Calculated properties

Ti5Al2C3 MAX phase; GGA-PBEsol; ρph(300 K) along the most conductive axis: 10.80 μΩ-cm; ratio of the largest to the smallest principal resistivity: 6.75; phonon-limited electrical resistivity at 77 K from the Ziman formula: 0.92 μΩ-cm; phonon-limited (1/ρ)(dρ/dT) at T = 300 K: 0.452 % per K; τ_Drude(300 K): 28.3 fs; plasma frequency (PBEsol): 3.39 eV
rhombohedral LuNbC2 in R-3m, no. 166; GGA-PBEsol; ρph(300 K) along the most conductive axis: 20.99 μΩ-cm; ratio of the largest to the smallest principal resistivity: 1.25; phonon-limited electrical resistivity at 77 K from the Ziman formula: 1.97 μΩ-cm; phonon-limited (1/ρ)(dρ/dT) at T = 300 K: 0.471 % per K; τ_Drude(300 K): 20.0 fs; plasma frequency (PBEsol): 3.18 eV
monoclinic La7Pt5 in C2/m, no. 12; r²SCAN; ρph(300 K) along the most conductive axis: 103.40 μΩ-cm
orthorhombic Sc3Mg13 in Amm2, no. 38; r²SCAN; ρph(300 K) along the most conductive axis: 25.53 μΩ-cm
TiNb4Mo3 in Pmmm; GGA-PBEsol; ρph(300 K) along the most conductive axis: 13.02 μΩ-cm; ratio of the largest to the smallest principal resistivity: 1.73; phonon-limited electrical resistivity at 77 K from the Ziman formula: 2.25 μΩ-cm; phonon-limited (1/ρ)(dρ/dT) at T = 300 K: 0.370 % per K; τ_Drude(300 K): 7.5 fs; plasma frequency (PBEsol): 6.18 eV